[GW (G0W0 from r²SCAN)] chalcopyrite zinc tin nitride: computed band gap = 0.95 eV
[TASK] Na2AuH5 (#107): average electron effective mass = 0.53 m_0
[PET-MAD-S 1.6+D3(BJ) (machine-learned potential)] BaCaBeSb2 (#36), at 0.5 GPa: cell volume per atom = 29.0 Å³ per atom
[PBEsol] CaSiPAs (#24): direction-averaged hole mass m_h (harmonic mean) = 0.315 m_0